formula  symmetry  method  mean Bader basin volume (K) [Å³]  mean Bader basin volume (Zn) [Å³]  mean Bader basin volume (Si) [Å³]  mean Bader basin volume (O) [Å³]
K2ZnSiO4  Pca21  DFT-r2SCAN  18.2  10.7  2.8  16.2